DFT results

| Crystal | Space group | Case | Functional | Remark | Result |
|---|---|---|---|---|---|
| 1T-hafnium(IV) telluride | - | - | r²SCAN+D3(BJ) | - | volume 30.7 Å³/atom |
| Pt3Ni3GeSi2 | I-4m2, #119 | pressurized to 6 GPa | GGA-PBEsol | - | reflectance at 589 nm 59.79 %; refractive index at 589 nm 2.291; extinction coefficient at 589 nm 3.458; refractive index at 193 nm 1.655; extinction coefficient at 193 nm 1.705 |
| LiTmNiSn | F-43m | - | MS0 | - | net magnetic moment 0.48 μB/atom |
| CoAg | R-3m | at 8 GPa | GGA-PBEsol | - | volume 13.1 Å³/atom |
| Sc2Ni3MnGe4 | P-4m2, #115 | - | r²SCAN | doubtful | formation energy -0.57 eV/atom |
| Ca2CdPSb | Cmc21, #36 | uniaxial strain ∥ [100]: +1% | PBEsol0 | - | theoretical smallest direct gap 1.939 eV |
| InCr4NiSe8 | F-43m, #216 | - | MACE-MPA-0 (machine-learned potential) | - | lowest optical phonon at the zone centre (negative if imaginary) 76.91 cm⁻¹ |
| Cu3Si | Fm-3m | on the lattice of Fe3Si | HSE | - | density of states within about 0.2 eV of the Fermi level 0.179 states/eV per atom; mean Fermi velocity 13.58 10⁵ m/s; shear modulus (Hill average) 35.54 GPa; Young's modulus (Hill average) 98.99 GPa; elastic constant C11 158.9 GPa; elastic constant C12 151.0 GPa |